Crystal & System & Functional & Remark & Charge state with minimum formation energy at the Al₀.₂₅Ga₀.₇₅N VBM [e] & Favored charge state under n-type-limit conditions, EF = EC of Al₀.₂₅Ga₀.₇₅N [e] \\
\hline
•N≡Ga2Al dangling bond with an added F, near the interface of Si₃N₄ on polar-face Al₀.₂₅Ga₀.₇₅N & 1.1 Å into the Al0.25Ga0.75N from interface 2, the N face, (000-1), of Al0.25Ga0.75N against Si3N4 & HSE06 hybrid DFT & one site in one model; shallow levels aren't counted; a lower structure may be missing; the passivant doesn't stay bonded at the defect; the defect moves or rebonds away from this site; the carrier is trapped on other atoms nearby & 4 & -2 \\
N on O's site near the interface of SiO2 on the polar faces of Al0.25Ga0.75N & 5.5 Å into the amorphous SiO2 from interface 2, the N face, (000-1), of Al0.25Ga0.75N against SiO2, at a site bonded to 2 Si & TASK & one site in one model; shallow levels aren't counted; its depth differs with its charge & 2 & -1 \\